Calculated properties

Formula, Symmetry, Case, Method, Remark, Result
In-Ga-O in the amorphous phase (In:Ga at. ratio 1:2), -, "O atom (neighbours In at 2.08 Å (which has 6 O), In at 2.17 Å (6 O), In at 2.17 Å (5 O), In at 2.63 Å (5 O); 2.7 Å from the defect) at interstitial H (charge -1; as H on metal; nearest metals In at 1.8 Å, In at 2.0 Å, Ga at 2.8 Å, In at 3.0 Å and In at 3.6 Å)", r2SCAN ΔSCF, "not checked against measurements; a learned potential made the glass; usually not the lowest form at this charge; includes a lasting rearrangement of the glass; without the cell's charged background, about 0.2 eV higher per unit of positive charge", core-level O 1s binding-energy shift (relative to its element's mean in the defect-free film) -0.97 eV
amorphous HfO2 with 6.7 OH per nm², -, "benzaldehyde adsorbed, 1.19 nm² cell, gas at 10 Pa", transition-state theory on HSE06-D3(BJ)//r2SCAN+rVV10, not checked against measurements; one patch of a glass that a learned potential made, "log10 of the equilibrium fractional coverage by the intact molecule, ignoring reactions (250 °C) -0.8"
amorphous form of InGaZnO4, -, "Ga atom (bonded to 5 O; 2.61 Å from the defect) at an O vacancy holding two H (charge +2; as one H on metal and a hydroxyl; the missing O was bonded to 2 In, 1 Ga and 1 Zn; nearest metals Ga at 2.0 Å, In at 2.2 Å, Zn at 2.5 Å, In at 2.5 Å and Zn at 3.2 Å)", HSE06 on r2SCAN geometries, such values missed their lab check; a learned potential made the glass, quadrupole coupling C_Q of ⁷¹Ga 16.4 MHz
two-atom system of uncharged Ru and Sn in free space, -, "ΔE = E_pair − ΣE_atom, lowest electronic state identified", scalar-relativistic Hartree-Fock, not checked against measurements, interaction energy (0.35 Å apart) 8579.2 eV; interaction energy (0.4 Å apart) 5899.4 eV; interaction energy (0.45 Å apart) 4243.9 eV; interaction energy (0.5 Å apart) 3152.4 eV; interaction energy (0.6 Å apart) 1809.5 eV; interaction energy (0.7 Å apart) 1037.8 eV
bare (0001)-oriented slab of hexagonal La2O3, -, "surface O atom (bonded to 2 La, and to Hf of the adsorbate; 0.9 Å above the adsorbate-free surface's top heavy atom) beside the adsorbed product of the step HfCl4 → HfCl3* + Cl*, coverage = 0.83/nm2", r2SCAN ΔSCF on r2SCAN+rVV10 geometries, "its lab check passed, but had no case like this; the substrate's O line converged slowly; the product may have lower forms", initial-state part of the O 1s shift (relative to the substrate's own line) 0.91 eV
amorphous Si2N2O network, -, "reaction Si-O + HBr → Si-Br + H-O of one molecule with one Si-O bond, initial state with the molecule beside one typical 1.63 Å bond, which joins the target Si (neighbors: 2 O, 2 N) to the leaving O (neighbors: 2 Si, bond angle 135°)", r2SCAN+rVV10, a learned potential made the glass, distance from the attacked Si to the leaving O 1.65 Å; distance from the attacked Si to the molecule's Br 2.25 Å; distance from the molecule's Br to the transferred H 1.44 Å; distance from the leaving O to the transferred H 2.55 Å
two-atom system of uncharged Pd and I in free space, -, "head-on approach along the lowest potential curve found, at the stated c.m. energy", scalar-relativistic CCSD(T), not checked against measurements, distance of closest approach (at 1 eV) 1.959 Å; distance of closest approach (at 3 eV) 1.869 Å; distance of closest approach (at 10 eV) 1.696 Å; distance of closest approach (at 30 eV) 1.485 Å; distance of closest approach (at 100 eV) 1.224 Å
Ru(tmm)(CO)3 adsorbed on Ru(0001), -, tmm: trimethylenemethane, rev-vdW-DF2, "some starts fell apart, so it may be short-lived", zero-point energy change on adsorption -0.12 eV; net Bader charge on the adsorbate -0.79 e; work function change on adsorption (one adsorbate per 1.59 nm²) -0.27 eV; highest harmonic wavenumber of the adsorbate 3111 cm-1
3R-MoS2, R3m, "Ta on Mo's site, in the growth that favours it most, with chemical potentials relative to the elements of -3.19 eV for Ta and -2.54 eV for Mo", r2SCAN+rVV10 with HSE06 band edges + a hydrogenic model with r2SCAN's band mass, not checked against measurements, formation energy with Fermi level at valence band top (charge 0) 0.12 eV
α-Al2O3, R-3c, "Ir on Al's site, neutral, 1e20 defects/cm³", PBEsol (partly with r2SCAN force constants) + T-matrix and Boltzmann transport, the same calculation in r2SCAN missed its lab check, lattice thermal conductivity at 300 K (perpendicular to c) 24.0 W/(m K); lattice thermal conductivity at 300 K (along c) 24.0 W/(m K)
clean Si(001)-(2×1) with one Ge substituted at the closest like top-layer site that is not bonded to the reaction site, -, "reaction Si2H6(g) → Si2H5* + H* (dissociative adsorption) at the two atoms of one dimer (bare Si and bare Si), 2.36 nm² supercell", rev-vdW-DF2//r2SCAN+rVV10, not checked against measurements, adsorption energy before reaction (negative if bound) -0.61 eV; reaction energy (from the separated reactants to the product) -2.28 eV
clean InP(110) surface, -, "reaction Ga(C2H5)3(g) → Ga(C2H5)2* + C2H5* (dissociative adsorption; Ga(C2H5)2 goes to the P atom and C2H5 to the In atom) at two top atoms that surface each other across a trough (bare In and bare P), 1.47 nm² supercell", r2SCAN+rVV10, -, length of the new Ga-P bond in the product 2.40 Å; length of the new C-In bond in the product 2.26 Å